{"compound": "an extra He atom in amorphous Ti35Al15N50", "system": "in one cell, at the most stable site, with nearby atoms Al 2.43, Al 2.53, N 2.63, Ti 2.70, N 2.72, Al 2.73, N 2.75, Ti 3.40 Å away", "method": "r²SCAN", "remark": "a most stable site has a host atom moved to another place, and a lower one may have been missed; a learned potential made the glass", "QTAIM charge on He [e]": -0.06, "estimated helium partial volume v_He [Å^3]": 1.4, "maximum host-atom displacement (N atom) [Å]": 2.88}
{"compound": "amorphous SnO2", "system": "one He atom, at one cell's bottleneck, in a ring of 5 Sn and 5 O atoms, centred 1.44 Å from the nearest atom of the undisturbed glass, closest contact He to O 1.98 Å, at the transition state", "method": "r2SCAN+rVV10", "remark": "a learned potential made the glass", "QTAIM charge of He [e]": -0.04, "Δr_max of the host atoms [Å]": 0.67, "strain energy of the glass network [eV]": 0.74}